Computed values

Formula, Symmetry, System, Functional, Remark, Result, expt.
CrPdPt2, #123, -, r2SCAN, -, net magnetization 0.7 μB per atom, -
ZrGe2Si3N8, #44, "carbon substitutional on nitrogen (next to 1 Ge and 3 Si), 1/16 substitution", r2SCAN+rVV10, -, total magnetic moment per cell 1 Bohr magnetons; largest on-site spin moment 0.293 Bohr magnetons, -
ZrCuSiP, #129, "neutral phosphorus-on-silicon antisite defect, 32 atoms/cell", r2SCAN, -, average outward displacement of the defect's nearest neighbors -0.002 Å; largest displacement of a host atom 0.031 Å, -
HfAuN(010), #59, 10.1 Å thick film, r2SCAN+SOC, -, E_surf 1.6 J/m², -
MgHg2Te3, #44, -, HSE06, -, a-axis length 4.631 Å; lattice constant b 13.84 Å; unit-cell parameter c 6.514 Å; D_calc 6.428 g cm⁻³; mean NN distance 2.812 Å; minimum interatomic distance 2.795 Å, -
Rb4CdZnSn2, #12, "silver substitutional on zinc, 1/4 substitution", PBEsol, "doubtful: the moment doesn't fit the electron count, so bands are partly filled on this k-mesh", computed width of the largest electronic gap close to EF 0.235 eV; computed E_gap (HOMO-LUMO) 0.000 eV, -
Zr2TiSiO8, #35, "neutral titanium-site vacancy, 48 atoms/cell", PBEsol, "doubtful: the moment doesn't fit the electron count, so bands are partly filled on this k-mesh", total magnetic moment per cell 2.559 Bohr magnetons; largest on-site spin moment 0.427 Bohr magnetons, -
Ru2CoNi3, P3m1, -, PBEsol, -, N(E) within ~0.2 eV of EF 1.533 states/eV per atom; spin polarization P close to the Fermi level -41.64 %; G_Hill 107.8 GPa; VRH Young's modulus 283.1 GPa; C11 421.7 GPa; C12 191.9 GPa, -
NbW3S8, #6, -, r2SCAN, -, computed E_gap 0.0 eV, -
Mg4Ir2GeSi, P-6m2, "As substituting for Ge, 1 in 4", r2SCAN, -, substitution energy 0.0 eV, -
Fe3As(111), #221, 4.1 Å thick film, HSEsol, -, computed E_gap 0.0 eV, -
FePt4Pd4, #139, -, PBEsol, -, N(E) within ~0.2 eV of EF 1.059 states/eV per atom; spin polarization P close to the Fermi level -7.22 %; G_Hill 81.57 GPa; VRH Young's modulus 219.5 GPa; C11 377.3 GPa; C12 139.3 GPa, -
LaYInGa, F-43m, -, HSE06, -, computed E_gap 0.0 eV, -
CoNi, Pnma, "(100) surface, 8.5 Å film", rev-vdW-DF2, -, work function 5.1 eV, -
V5BGe3, #193, "chromium substitutional on vanadium (8-fold site), 1/20 substitution", PBEsol, -, N(E) within ~0.4 eV of EF 0.765 states/eV per atom, -
Ca4AgCuN2(110), #38, 4.3 Å thick film, HISS, -, computed E_gap 0.0 eV, -
Be3HgMg2Te6, #8, -, HSE06, -, volume 28 Å³/atom, -
TiCoAl, #107, "neutral titanium-site vacancy, 27 atoms per supercell, pure elements as reference", PET-OMat-S (machine-learned potential), -, defect formation energy 2.3 eV, -
tetragonal rutile vanadium(IV) oxide, -, -, r2SCAN+rVV10, -, N(E) within ~0.4 eV of EF 0.459 states/eV per atom; spin polarization P close to the Fermi level 99.54 %; largest on-site spin moment 0.953 Bohr magnetons, -
PbSnSe2(001), #129, 12.1 Å thick film, HSE03, -, computed E_gap 0.8 eV, -
Hf2ZrAlN, Cmc21, -, MS-PBEl, -, computed E_gap 0.0 eV, -
NbMoS2Se2, #12, "ultrathin sheet, 1L", rVV10, -, formation energy -0.8 eV atom⁻¹, -
In2Al2BAs5, #8, -, HSE06, -, computed E_gap 1.1 eV, -
ferrous niobate(010), #12, 7.5 Å thick film, HSEsol, -, computed E_gap 2.6 eV, "bulk FeNb2O6 (columbite, Pbcn): band gap 2.08 eV (Fe2+ to Nb5+ charge transfer)"
RbScO2, #122, "yttrium substitutional on scandium, 1/8 substitution", r2SCAN, -, computed width of the largest electronic gap close to EF 4.090 eV; computed E_gap (HOMO-LUMO) 4.090 eV, -
RbK3Au2P2, #6, "barium substitutional on potassium (site 2 of 3), 1/12 substitution", r2SCAN, doubtful, substitution energy 0.0 eV, -
Nb3B2, P4/mbm, -, r2SCAN+D3(BJ)-ATM, -, N(E) within ~0.4 eV of EF 0.292 states/eV per atom, -
Pd2Ag7(10-10), #162, 8.5 Å thick film, GAM, doubtful: it includes the strain energy of another functional's geometry, E_surf 0.9 J/m², -
cobalt monoaluminide(001), #198, 6.8 Å thick film, PBEsol, -, net magnetization 0.3 μB per atom, -
CuGa2AsSe2(010), #36, 3.4 Å thick film, PBEsol+D3, -, ionisation energy 5.2 eV, -
Cu2Cr3SbS8, R-3m, "Fe substituting for Cu, 1 in 4", SevenNet-l3i5 (machine-learned potential), -, substitution energy 0.4 eV, -
CaMnIn4Se8, #160, "silicon substitutional on indium (6-fold site), 1/8 substitution", PBEsol, -, "a-axis length 8.029 Å; unit-cell parameter c 19.50 Å; doped-site bond distance d_avg, averaged over the 6 nearest neighbours 2.564 Å; change in average atomic volume -1.863 %", -